Computed values

B2NP [R3m] (-2.4% biaxial strain in the (0001) plane, other dimensions held) was studied in GGA-PBEsol, where its E(ε) − E(0) equals 17.91 meV atom⁻¹ and its direction-averaged in-plane stress σip (positive for tension) equals -13.95 GPa.
hexagonal zinc monosulfide (under biaxial strain of -0.5% in the (0001) plane) was studied in PET-OMat-S (machine-learned potential), where its E(ε) − E(0) equals 0.484 meV atom⁻¹ and its direction-averaged in-plane stress σip (positive for tension) equals -0.767 GPa.
ZnMg5O6 [C2/m] (under biaxial strain of -2% in the (001) plane) was studied in PBEsol+D3, where its E(ε) − E(0) equals 9.468 meV atom⁻¹ and its direction-averaged in-plane stress σip (positive for tension) equals -8.222 GPa.
Within PET-MAD-S 1.6 (machine-learned potential), GeSi3 [R3m] (+1.5% biaxial strain in the (0001) plane) is found to have an E(ε) − E(0) of 5.312 meV atom⁻¹ and a direction-averaged in-plane stress σip (positive for tension) of 2.699 GPa.
Within MACE-MPA-0 (machine-learned potential), GaAl2As3 [Imm2] (-2.4% uniaxial strain along [100]) is found to have an E(ε) − E(0) of 4.175 meV atom⁻¹ and a uniaxial stress (tension positive) of -2.365 GPa.
Within LDA, gamma-indium(II) selenide ([11-20] axis strained uniaxially by +1.6%) (remark: doubtful: it includes the strain energy of another functional's geometry) is found to have an E(ε) − E(0) of 2.593 meV atom⁻¹.
Within LDA, Na2HCl [R-3m] (under biaxial strain of +2% in the (0001) plane) is found to have an E(ε) − E(0) of 2.259 meV atom⁻¹ and a direction-averaged in-plane stress σip (positive for tension) of 1.020 GPa.
zinc blende mercury(II) selenide (+2.4% (001) biaxial strain, out-of-plane dimension fixed) was studied in PET-OMat-S (machine-learned potential), where its E(ε) − E(0) equals 8.898 meV atom⁻¹ and its direction-averaged in-plane stress σip (positive for tension) equals 1.849 GPa.
A sheet of SnSe (-2% biaxial strain in its plane) was studied in GGA-PBEsol, where its E(ε) − E(0) equals 10.11 meV atom⁻¹, its mean in-plane stress (σxx + σyy)/2 (negative in compression) equals -1.864 N/m and its hole conductivity effective mass (directional harmonic mean) equals 0.074 m₀.
Within PET-OMAD-S (machine-learned potential), Sn5Si7 [Cm] (under biaxial strain of +2% in the (001) plane) is found to have an E(ε) − E(0) of 7.571 meV atom⁻¹ and a direction-averaged in-plane stress σip (positive for tension) of 2.332 GPa.
stishovite (silicon(IV) oxide) ([110] axis strained uniaxially by +1.2%) was studied in LDA, where its E(ε) − E(0) equals 2.006 meV atom⁻¹ and its uniaxial stress (tension positive) equals 6.921 GPa.
Within PET-MAD-S 1.6 (machine-learned potential), HfAl2CdO6 [P-3m1] (+3% (0001) biaxial strain, out-of-plane dimension fixed) is found to have an E(ε) − E(0) of 22.36 meV atom⁻¹ and a direction-averaged in-plane stress σip (positive for tension) of 9.892 GPa.
InY3N4 [R-3m] ([0001] axis strained uniaxially by -0.8%) was studied in r²SCAN, where its E(ε) − E(0) equals 0.937 meV atom⁻¹ and its uniaxial stress (tension positive) equals -2.388 GPa.
Within SevenNet-l3i5 (machine-learned potential), Ni2EuGe2 [I4/mmm] (uniaxial ε_[110] = -1.5%, ε⊥ = 0) is found to have an E(ε) − E(0) of 1.662 meV atom⁻¹ and a uniaxial stress (tension positive) of -2.110 GPa.
Within CHGNet 0.3.0 (machine-learned potential), ZrSi2O6 [C222] (+3% biaxial strain in the (001) plane) is found to have an E(ε) − E(0) of 7.143 meV atom⁻¹ and a direction-averaged in-plane stress σip (positive for tension) of 2.226 GPa.
Within MEAM (force field), FeMn [P4/mmm] ([001] axis strained uniaxially by +2.4%) is found to have an E(ε) − E(0) of 1.672 meV atom⁻¹ and a uniaxial stress (tension positive) of 1.923 GPa.
Ag5PS4Cl2 [Amm2] ([001] axis strained uniaxially by +2%) was studied in GGA-PBEsol, where its E(ε) − E(0) equals 0.628 meV atom⁻¹ and its uniaxial stress (tension positive) equals 0.487 GPa.
Within GFN1-xTB (tight binding), AlTi4N3 MAX phase (+2% (0001) biaxial strain, out-of-plane dimension fixed) is found to have an E(ε) − E(0) of 11.46 meV atom⁻¹ and a direction-averaged in-plane stress σip (positive for tension) of 8.443 GPa.
Within CHGNet 0.3.0 (machine-learned potential), 4H-elemental silicon (under biaxial strain of +1% in the (11-20) plane) is found to have an E(ε) − E(0) of 1.387 meV atom⁻¹ and a direction-averaged in-plane stress σip (positive for tension) of 1.051 GPa.
Within SevenNet-l3i5 (machine-learned potential), ordered Sr0.5Ca0.5RuO3 [I-42m] (under biaxial strain of +2% in the (001) plane) is found to have an E(ε) − E(0) of 6.196 meV atom⁻¹ and a direction-averaged in-plane stress σip (positive for tension) of 4.028 GPa.
Within GGA-PBE, cubic perovskite barium zirconium oxide (under biaxial strain of +1.6% in the (110) plane) is found to have an E(ε) − E(0) of 6.662 meV atom⁻¹ and a direction-averaged in-plane stress σip (positive for tension) of 4.484 GPa.
Within PET-OMat-S (machine-learned potential), calcium chromate(VI) (CaCrO4) [I41/amd] (under biaxial strain of -0.75% in the (001) plane) is found to have an E(ε) − E(0) of 0.617 meV atom⁻¹ and a direction-averaged in-plane stress σip (positive for tension) of -0.948 GPa.
Ga2AlAs3 [P3m1] (-2.25% biaxial strain in the (0001) plane, other dimensions held) was studied in GFN1-xTB (tight binding), where its E(ε) − E(0) equals 11.29 meV atom⁻¹ and its direction-averaged in-plane stress σip (positive for tension) equals -3.719 GPa.
Within PBE+D3(BJ), ordered MoSSe0.5Te0.5 [P3m1] (under biaxial strain of +1.5% in the (0001) plane) is found to have an E(ε) − E(0) of 5.830 meV atom⁻¹ and a direction-averaged in-plane stress σip (positive for tension) of 3.297 GPa.
elpasolite dipotassium sodium aluminum hexafluoride (+2% (111) biaxial strain, out-of-plane dimension fixed) was studied in r²SCAN, where its E(ε) − E(0) equals 3.966 meV atom⁻¹ and its direction-averaged in-plane stress σip (positive for tension) equals 2.287 GPa.
Sc2Ge2Te5 [P-3m1] (under biaxial strain of +2.4% in the (0001) plane) was studied in rev-vdW-DF2, where its E(ε) − E(0) equals 7.893 meV atom⁻¹ and its direction-averaged in-plane stress σip (positive for tension) equals 1.828 GPa.
strontium lanthanum gallate (SrLaGaO4) [I4mm] (under biaxial strain of +0.5% in the (110) plane) was studied in PET-OMat-S (machine-learned potential), where its E(ε) − E(0) equals 0.554 meV atom⁻¹ and its direction-averaged in-plane stress σip (positive for tension) equals 1.265 GPa.
Sb10Te3 [R-3m] (under biaxial strain of -1.5% in the (0001) plane) was studied in PET-OMat-S (machine-learned potential), where its E(ε) − E(0) equals 2.714 meV atom⁻¹ and its direction-averaged in-plane stress σip (positive for tension) equals -0.862 GPa.
Hf2PbSrO6 [Pmm2] (under biaxial strain of -3% in the (001) plane) was studied in MACE-MPA-0 (machine-learned potential), where its E(ε) − E(0) equals 22.08 meV atom⁻¹ and its direction-averaged in-plane stress σip (positive for tension) equals -7.316 GPa.
Mg3SeTe2 [Imm2] (under biaxial strain of +2.25% in the (010) plane) was studied in LAK, where its E(ε) − E(0) equals 7.175 meV atom⁻¹ and its direction-averaged in-plane stress σip (positive for tension) equals 1.621 GPa.
ordered Sn0.25Si0.75O2 [Cmmm] ([100] axis strained uniaxially by -1.2%) was studied in GGA-PBEsol, where its E(ε) − E(0) equals 2.111 meV atom⁻¹ and its uniaxial stress (tension positive) equals -5.932 GPa.
Within GGA-PBEsol, ordered Zr0.5Ti0.5O2 [C2/m] ([010] axis strained uniaxially by +2.4%) is found to have an E(ε) − E(0) of 4.699 meV atom⁻¹ and a uniaxial stress (tension positive) of 4.989 GPa.